{"formula": "hydrolysis of the Si–Cl bond in Si(SiH3)3–Cl (a cluster model of halogen-etched silicon) in aqueous solution", "case": "1 extra explicit H2O, pure water with no added etchant, direct, adduct-free", "xc": "ωB97M-V/SMD//B3LYP-D4", "remark": "this method missed its lab check; no saddle was found, so a constrained structure stands in for it", "electronic energy of the transition state with respect to the isolated reactants, Si-O bond forming while Si-Cl breaks with a single H transfer [kJ/mol]": 40.2}
{"formula": "aqueous oxidation of the Si-Si bond of SiH3-SiH3 (a cluster model of silicon) by H2O2 with H3O⁺", "case": "extra explicit H2O: 3, etchant: 1 M and preassociated, oxidation: single-step", "xc": "ωB97M-V/SMD//B3LYP-D4", "remark": "this method missed its lab check", "electronic energy of the transition state relative to the separated reactants (2 Si-O bonds form, Si-Si breaks, O-O breaks and 2 H transfers) [kJ/mol]": 83.2}